Calculated properties

H at O's lattice site in an m-HfO2(010) stack between TiN(001) electrodes, excess O 7.5 nm⁻², 10.0 angstrom from the electrode's outer atomic plane at interface no. 1, inside monoclinic HfO2, bonding partners 3 Hf, 9.4×10¹³ per square centimetre
functional: LAK
remark: one site in one model
defect charge state q at the Fermi level of the electrode: 1 e
Bader electron transfer from the defect to the electrode: 0.36
charge state of the H atom by Bader charge partitioning: -0.67 e

N on O's site in a stack of amorphous Al2O3 between Ru(0001) electrodes, 5.6 Å from the electrode's outer plane at interface 1, in the amorphous Al2O3, at a site bonded to 3 Al, 10.5×10¹³ per cm²
functional: LAK
remark: one site in one model
defect charge state q at the Fermi level of the electrode: -1 e
Bader electron transfer from the defect to the electrode: -0.30
charge state of the N atom by Bader charge partitioning: -2.47 e